CdP2(110) (Pna21) on HfZrO4(10-2) (P21) [ferroelectric hafnia (210)] by r2SCAN+rVV10 -> work of separation 1.06 J m⁻², shortest nearest-neighbour distance across the interface 2.21 Å, interfacial dipole shift 0.56 eV
P63/mmc Cr2AlC(0001) on R-3m SrZrN2(10-14) by r2SCAN+rVV10 (remark: this method failed a lab check: work of separation) -> work of separation 2.24 J m⁻²
CaH2(011) (Pnma) on AgCl(100) (Fm-3m) by r2SCAN+rVV10 -> work of separation 1.03 J m⁻², shortest nearest-neighbour distance across the interface 1.71 Å, interfacial dipole shift -0.73 eV
ZnGeP2(110) (I-42d) on ZnTe(110) (F-43m) by r2SCAN+rVV10 -> work of separation 0.59 J m⁻², shortest nearest-neighbour distance across the interface 2.34 Å, interfacial dipole shift 0.67 eV
Cu(001) on a rutile-structured SiO2(110) substrate by r2SCAN+rVV10 (remark: this method failed a lab check: a work of adhesion's change between two substrates) -> work of separation 1.07 J m⁻², work of adhesion (capped at twice the metal surface energy) 1.07 J m⁻², contact angle θ 118 degrees [observed: Cu on SiO2: work of adhesion 0.474 J/m² (1423 K, liquid metal, no Ti added, contact angle)]
PdF4(110) (Fdd2) on ZrO2(101) (P42/nmc) by r2SCAN+rVV10 -> work of separation 1.21 J m⁻², shortest nearest-neighbour distance across the interface 2.16 Å, interfacial dipole shift 2.07 eV
RuAl(110) on an AlN(11−20) substrate by r2SCAN+rVV10 (remark: this method failed its lab check) -> work of separation 2.45 J m⁻², work of adhesion (capped at twice the metal surface energy) 2.45 J m⁻², contact angle θ 95 degrees
Sb2AsS2(20-1) (C2/m) on ZnSe(110) (F-43m) by r2SCAN+rVV10 -> work of separation 0.28 J m⁻², shortest nearest-neighbour distance across the interface 3.30 Å, interfacial dipole shift 0.15 eV
NiAl(110) (Pm-3m) on Cu(110) (Fm-3m) by r2SCAN+rVV10 -> work of separation 3.12 J m⁻², shortest nearest-neighbour distance across the interface 2.37 Å, contact potential difference Φ(NiAl) − Φ(Cu) 0.40 eV
TiAl3(101) (I4/mmm) on InSb(110) (F-43m) by r2SCAN+rVV10 (remark: this method failed a lab check: work of separation) -> work of separation 1.70 J m⁻²
Ge2ON2(100) (Cmc21) on Au2O3(010) (Fdd2) by r2SCAN+rVV10 -> work of separation 2.32 J m⁻², shortest nearest-neighbour distance across the interface 1.82 Å, interfacial dipole shift 2.55 eV
Ia-3 Dy2O3(110) on Fm-3m Cs2PbCl6(110) by r2SCAN+rVV10 -> work of separation 0.37 J m⁻², shortest nearest-neighbour distance across the interface 2.73 Å, interfacial dipole shift -1.03 eV
Ta(110) on an YAlO3(100) substrate by r2SCAN+rVV10 (remark: this method failed a lab check: a work of adhesion's change between two substrates) -> work of separation 1.95 J m⁻², work of adhesion (capped at twice the metal surface energy) 1.95 J m⁻², contact angle θ 109 degrees
K(110) on a GaN(10−10) substrate by r2SCAN+rVV10 (remark: this method failed its lab check) -> work of separation 0.90 J m⁻², work of adhesion (capped at twice the metal surface energy) 0.26 J m⁻², contact angle θ 0 degrees
FeNi3(111) (Pm-3m) on Sb(0001) (R-3m) by r2SCAN+rVV10 -> work of separation 1.75 J m⁻², shortest nearest-neighbour distance across the interface 2.56 Å, contact potential difference Φ(FeNi3) − Φ(Sb) 0.85 eV
R-3m RbTbSe2(10-14) on Immm Li2PdO2(001) by r2SCAN+rVV10 -> work of separation 0.61 J m⁻², shortest nearest-neighbour distance across the interface 2.45 Å, interfacial dipole shift 0.83 eV
TaON(100) (P21/c) on Ba2ZrS4(001) (I4/mmm) by r2SCAN+rVV10 -> work of separation 1.06 J m⁻², shortest nearest-neighbour distance across the interface 2.56 Å, interfacial dipole shift 1.41 eV
Zn(0001) on CoSi(110) (FeSi structure) by r2SCAN+rVV10 -> work of separation 1.63 J m⁻², work of adhesion (capped at twice the metal surface energy) 1.15 J m⁻², contact angle θ 0 degrees, interlayer distance at the interface 1.64 Å
Os(0001) on a Ni2B(112) substrate by r2SCAN+rVV10 -> work of separation 4.86 J m⁻², work of adhesion (capped at twice the metal surface energy) 4.86 J m⁻², contact angle θ 71 degrees, interlayer distance at the interface 1.81 Å
Sn(110) (I41/amd) on LaOBr(001) (P4/nmm) by r2SCAN+rVV10 (remark: this method failed a lab check: work of separation) -> work of separation 0.33 J m⁻²
CdSnAs2(110) (I-42d) on PbSe(110) (Fm-3m) by r2SCAN+rVV10 -> work of separation 0.90 J m⁻², shortest nearest-neighbour distance across the interface 2.64 Å, interfacial dipole shift 0.43 eV
CuS2(110) (Pa-3) on MoS2(0001) (R3m) by r2SCAN+rVV10 (remark: this method failed a lab check: work of separation) -> work of separation 0.28 J m⁻²
Rh(111) on an AlN(11−20) substrate by r2SCAN+rVV10 (remark: this method failed its lab check) -> work of separation 2.48 J m⁻², work of adhesion (capped at twice the metal surface energy) 2.48 J m⁻², contact angle θ 94 degrees
InS(101) (Pnnm) on B6As(01-12) (R-3m) by r2SCAN+rVV10 -> work of separation 1.93 J m⁻², shortest nearest-neighbour distance across the interface 1.90 Å, interfacial dipole shift -0.45 eV